First-principles data

Formula, Symmetry, Case, Method, Result
Ga2Al4AsSb5, P3m1, "Mg substituting for Al (site 2 of 4), 1 in 16", hybrid DFT (HSE06), theoretical gap between filled and empty levels 0.000 eV
F₆PbZn, R3̄, "Au-for-Zn substitution, site fraction 1/4", DFT (PBEsol), theoretical gap between filled and empty levels 0.000 eV
ordered In₀.₃₇₅Ga₀.₆₂₅Sb, P4̄m2, "Cd-for-In substitution (site 2 of 2), site fraction 1/6", DFT (r2SCAN), theoretical gap between filled and empty levels 0.000 eV
ordered GaP₀.₅Sb₀.₅, P3m1, -, DFT (PBEsol), theoretical gap between filled and empty levels 0.000 eV
Rh₆S₅SbSn₆, P1, near pair, DFT (PBEsol), theoretical gap between filled and empty levels 0.000 eV
CdPb₂S₄Sn, Pmm2, "neutral Sn on the Pb site (site 2 of 2), supercell size: 32 atoms", hybrid DFT (HSE06), theoretical gap between filled and empty levels 0.169 eV
AlCu₂Se₄Tl, I4̄, "Zn-for-Al substitution, site fraction 1/4", optB86b-vdW, theoretical gap between filled and empty levels 0.000 eV
Ba₃Bi₄Sc₂, C2/m, "neutral Bi-site vacancy (6-fold site), supercell size: 27 atoms", WC, theoretical gap between filled and empty levels 0.106 eV
Sc₂Te₃, P1̄, "As-for-Te substitution (4-fold site), site fraction 1/18", vdW-DF3-opt1, theoretical gap between filled and empty levels 0.000 eV
FHNiO, R3m, "neutral H-site vacancy, supercell size: 28 atoms", DD-PBE0, theoretical gap between filled and empty levels 3.049 eV; net spin moment of the cell 15 μB; largest spin moment on one atom 1.805 μB
AsIn₄NP₂, Amm2, "neutral interstitial O, supercell size: 32 atoms", DFT (PBEsol), theoretical gap between filled and empty levels 0.000 eV
β-Ge₃N₄, -, "Fe-for-Ge substitution, site fraction 1/18", CAM-B3LYP, theoretical gap between filled and empty levels 3.983 eV; net spin moment of the cell 4 μB; largest spin moment on one atom 3.201 μB